Simulation summary

Sr₁₁PbV₂₄O₇₂ (Pm, #6)
functional: HSE06
calculated bandgap: 3.80 eV

Ag₂₄Mg₇SnF₄₈ (P-1, #2)
functional: r2SCAN
remark: the magnetic order is undecided
largest site-resolved magnetic moment: 0.53 Bohr magnetons
net magnetization: 0.07 T
spin polarization ratio at the Fermi energy (absolute value): 99 %
min(E_non-FM) − E_FM: 2 meV per magnetic atom

ThHf₅N₆ (C2/m, #12)
functional: r2SCAN
volume per atom: 12.5 Å³/atom

Gd₃ZrO (Pm-3m, #221)
functional: r2SCAN
modulus of rigidity: 38 GPa
Young's modulus (Y): 95 GPa

InSiSe₃ (R-3, #148)
functional: r2SCAN
hydrogenic donor ionization energy E_D: 21.2 meV
effective Bohr radius of a hydrogenic donor: 30.3 Å
ε_static (point-charge screening): 11.5

Mg₃CoCr₈F₄₈ (P-1, #2)
functional: r2SCAN+rVV10
volume per atom: 11.7 Å³/atom

MgFe(CO₃)₂ (10-14) surface (R-3, #148)
functional: HSE06, as a correction to r2SCAN+rVV10
ionisation potential at the HSE06 level: 5.97 eV
electron affinity χ of the lowest-energy surface calculated with HSE06: 2.03 eV

Ba₂SrV₂O₈ (R-3m, #166)
functional: r2SCAN
density: 4.91 g/cm^3
cohesive energy of the solid: 6.04 eV atom⁻¹

Ta₆NbW₃ (P2₁/m, #11)
functional: r2SCAN
r2SCAN-calculated hydrogen adsorption energy ΔE_H: -1.099 eV

α-Pb3V2O8 (C2)
functional: r2SCAN
enthalpy of formation: -2.08 eV atom⁻¹
lab value: Pb3V2O8 (P21/c): formation enthalpy -2374 kJ/mol (298 K)

RbSrNb₂O₆ (P4/mmm, #123)
functional: r2SCAN+rVV10
modulus of rigidity: 114 GPa
Young's modulus (Y): 286 GPa

La₃NdHf₄O₁₄ (R-3m, #166)
functional: G0W0@r2SCAN
remark: 4f levels left out
G0W0-corrected r2SCAN minimum direct band gap: 6.38 eV
direct QP gap minus fundamental QP gap (G_0W_0 from r2SCAN): 0.01 eV